Simulation summary

AuNi7 (Fm-3m, #225) / PBEsol / elastic constant C44: 128.0 GPa / maximum atom-resolved spin moment: 0.701 Bohr magnetons / ν (Hill average): 0.315 / polycrystalline P-wave velocity: 5.539 km s⁻¹ / polycrystalline transverse sound velocity: 2.876 km s⁻¹ / Debye temperature from elastic constants: 427.2 K